Simulation summary

| Compound | Space group | System | Theory | Remark | Result |
|---|---|---|---|---|---|
| reaction [Ti(H<sub>2</sub>O)<sub>6</sub>]³⁺ + C<sub>2</sub>H<sub>6</sub>O<sub>7</sub>P<sub>2</sub>²⁻ ⇌ [Ti(C<sub>2</sub>H<sub>6</sub>O<sub>7</sub>P<sub>2</sub>)(H<sub>2</sub>O)<sub>4</sub>]⁺ + 2 H<sub>2</sub>O in aqueous solution | - | ligand, in any protonation state: 1-hydroxyethane-1,1-diphosphonate | PBE0-D3(BJ)/SMD//B3LYP-D4 with 12 explicit outer waters | the same calculation in ωB97M-V/SMD missed its lab check; the method's mean absolute error on like measurements is 3.3 log units | base-10 logarithm of the binding constant K at 25 °C 10.2 |
| amorphous SiO<sub>2</sub> surface model (OH coverage = 4.1 nm⁻²) | - | band of the torsion of OH bonded to Si (mixed with the motion of the slab's own bonds; skeletal bend at Si bonded to four O; one mode per cell) at the reacting site after the step O-H* + SiMe3(NEt2) → O-SiMe2(NEt2)* + CH4, 1.5 nm² cell | r²SCAN+rVV10 | one small patch, and a learned potential made the glass; the product may have lower forms; less sure, as it couples to atoms that were held | weight of the assigned motion in the band 41 % |
| (2×1) Ge(100) with one hydrogen atom chemisorbed on each atom of the surface dimers | - | etch step (*Ge)Ge(OH)3 + HF(g) → *GeH + GeF(OH)3(g) (HF breaking the last Ge-Ge back bond; once the site has reacted with 2 H2O), 1.28 nm² cell | r²SCAN+rVV10 | not checked against measurements; may include the relief of strain in an etched pit | ΔE<sub>rxn</sub> with reactants and products at infinite separation 0.01 eV; energy of reaction from infinitely separated reactants to surface-bound products prior to desorption -0.47 eV; E<sub>des</sub> of the gaseous product 0.47 eV |
| (0001)-oriented β-Si<sub>3</sub>N<sub>4</sub> covered by NH<sub>2</sub> and NH species at respective areal densities of 6.0 and 6.0 per nm² | - | etch step (*N)SiF3 + Cl2(g) → *NCl + SiClF3(g) (Cl2 breaking the last Si-N back bond; once the site has reacted with 2 HF; the site also has a dative bond), 1.50 nm² cell | transition-state theory on r²SCAN+rVV10 | this method missed its lab check on barriers; a higher saddle may lie on the way; a lower path may exist; other bonds change too; the reference surface relaxed to a lower form | log₁₀[r(1 Torr, 25 °C)/s⁻¹] for reaction from the gas phase (r per free site) -12.0; log₁₀[r(1 Torr, 250 °C)/s⁻¹] for reaction from the gas phase (r per free site) -5.9; log₁₀[r(1 Torr, 600 °C)/s⁻¹] for reaction from the gas phase (r per free site) -2.6; log₁₀ of the surface reaction rate constant k (s⁻¹) from the adsorbed state at 25 °C -8.2; log₁₀ of the surface reaction rate constant k (s⁻¹) from the adsorbed state at 250 °C 0.4; log₁₀ of the surface reaction rate constant k (s⁻¹) from the adsorbed state at 600 °C 4.9 |
| Ba/Zr co-doped SrTiO<sub>3</sub> perovskite (4 Ba replacing Sr and 4 Zr replacing Ti per 8 f.u.) | - | one quasi-random cell, stress-free, space group P1, pseudocubic axes a ≤ b ≤ c | r²SCAN+rVV10 | this method missed its lab check; the cell is polar, so this may be a frozen ferroelectric's response; omits the quantum motion that keeps real SrTiO3 non-polar | soft phonon frequency for polarization along a 65 cm^-1; soft TO mode frequency for E ∥ b 114 cm^-1; frequency of the soft mode polarized along c 185 cm^-1; fraction of the a-axis ionic permittivity due to the soft mode 0.12; fraction of the b-axis ionic permittivity due to the soft mode 0.18; c-axis soft-mode contribution normalized to the c-axis ionic dielectric constant 0.21 |
| 2H-MoS2 | P63/mmc | N on S's site, 2H polytype, at the measured lattice, charge -1, C3v symmetry, local vibrational mode: the 3rd highest of 3, mostly of atoms other than the defect's N, in a phonon gap | r²SCAN | its lab check passed, but had no case like this | harmonic frequency 260 cm^-1 |
| zinc blende gallium phosphide | #216 | H at an interstitial site (H<sub>i</sub>), net spin 0 μB at charge +1 and 1 μB at charge 0, in a metastable form at charge 0 | HSE06 | one charge is never the lowest (negative U) | (+1/0) donor level above the valence band 1.76 eV; (+1/0) donor level below the conduction band 0.50 eV |
| single Co adatom on Cu(111) with Ni in a quarter of its top layer | - | - | transition-state theory on RPBE with r²SCAN+rVV10's prefactor | not checked against measurements; the added element's arrangement is assumed | Γ<sub>hop</sub> per path in the easiest direction at 25 °C 5.7e+06 s⁻¹; Γ<sub>hop</sub> per path in the easiest direction at 100 °C 7.6e+07 s⁻¹; Γ<sub>hop</sub> per path in the easiest direction at 250 °C 1.4e+09 s⁻¹; Γ<sub>hop</sub> per path in the easiest direction at 400 °C 7.4e+09 s⁻¹ |
| reaction MoO2(acac)2(g) + 11/2 O2(g) → Mo(s) + 10 CO(g) + 7 H2O(g) | - | acac: acetylacetonate | r²SCAN+rVV10//rev-vdW-DF2 | this method missed its lab check, putting depositions too far uphill | electronic energy change of the reaction, ΔE -8.39 eV; reaction free energy at 200 °C with each gas at 1 bar -16.87 eV; reaction free energy at 300 °C with each gas at 1 bar -18.51 eV; reaction free energy at 400 °C with each gas at 1 bar -20.13 eV |
| alpha-alumina | - | Ge–Hf defect pair (Ge<sub>Al</sub>–Hf<sub>Al</sub>), charge +1, spin 1/2, about C3 symmetry, nucleus: O with 2 Al at 1.83 Å and 1 Hf at 2.06 Å, 2.34 Å from the atom with the most spin, mean of 3 alike | PBEsol on HSE06 geometries | this charge is never the stable one | ¹⁷O isotropic hyperfine coupling constant -64.3 MHz; axial component of the ¹⁷O hyperfine tensor, (A∥ − A<sub>iso</sub>)/2 -17.5 MHz; electric quadrupole interaction constant eQV_zz/h of O-17 -2.26 MHz; N↑ − N↓ in the atom's Voronoi cell 0.113 electrons |
| an interstitial O2 molecule in amorphous In-Ga oxide (In:Ga = 1:1) | - | mean over sites beside voids | HSE06 (relaxed in HSE06) | a learned potential made the glass; not checked against measurements; only 4 of 8 sites gave a value; it may sooner change its charge at most sites; a lower hop is often missed; one hop doesn't show how mobile it is; the sites that gave a value needn't be typical | E<sub>mig</sub> of the lowest-barrier single jump of O<sub>2</sub> at q = 0 2.55 eV |
| breaking of the Ge-O bond in a cluster model of GeO<sub>2</sub>, Ge(OH)<sub>3</sub>-OGe(OH)<sub>3</sub>, on reaction with HF in the aqueous phase | - | 4 further explicit waters, etchant at 1 mol/L, associative path | ωB97M-V/SMD//B3LYP-D4 | this method missed its lab check | gas-phase electronic energy term in the Gibbs free energy barrier ΔG‡ at 25 °C 152.4 kJ/mol; ΔΔG‡_solv (continuum model, 25 °C) -104.0 kJ/mol; ZPE part of the Gibbs barrier (25 °C) -11.3 kJ/mol; thermal correction to ΔH‡ at 25 °C (ZPE not included) -0.1 kJ/mol; entropic component of the activation free energy (−TΔS, 25 °C) -1.4 kJ/mol |